Computed values

AuYCaGe (No. 216)
functional: PET-OMAD-S (machine-learned potential)
remark: without LO-TO splitting
maximum zone-center phonon frequency (no LO-TO splitting): 196 cm⁻¹

La2Pd2Au3 (C2/m), neutral B interstitial, 28-atom cell, from the pure elements
functional: r2SCAN
E_form: 1.47 eV

Al₃CuCoRh (No. 5), Ni substitutional on Rh (Ni(Rh)), 1 in 4
functional: r2SCAN
substitution energy E_sub: 0.89 eV

ZrHf₂Sc₈ (No. 2), (001) slab, 13.7 Å film
functional: HSE06
computed band gap Eg: 0.00 eV

Al₃In₄Sb₇ (No. 8)
functional: PBE0
computed largest energy gap near the Fermi level: 1.481 eV
computed energy separation between the highest filled and lowest empty states: 1.481 eV

SnZr₂ (No. 62)
functional: MACE-MPA-0 (machine-learned potential)
wavenumber of the lowest-lying optical phonon at the Brillouin zone centre (negative if imaginary): 48.55 cm⁻¹

Mo₂SeTe₃, neutral Te vacancy (V(Te)) (site 1 of 3) in a sheet, 36-atom cell
functional: r2SCAN
remark: doubtful
E_vac − EF: 4.63 eV

Ga₉Zr₂Y (No. 123), Ti substitutional on Zr (Ti(Zr)), 1 in 4
functional: LDA
DOS within ~0.4 eV of EF: 0.405 states/eV per atom

Nb₂Se₃ (No. 156), freestanding sheet, 1 layer
functional: rMS-RPBEl
remark: doubtful
E_vac − EF: 5.02 eV

Nb₄Ta₃C₃N₄ (No. 156), O substitutional on N (O(N)) (site 2 of 4), 8.33% O
functional: r2SCAN-L
DOS within ~0.4 eV of EF: 0.443 states/eV per atom

CuC4N2H4Cl2 (C2/m), sheet, 3 layers
functional: HSE06+D3
conduction band minimum below the vacuum level: 3.99 eV

Al₂CoTa (No. 123), (110) slab, 8.0 Å film
functional: LDA
remark: doubtful
E_vac − EF: 4.41 eV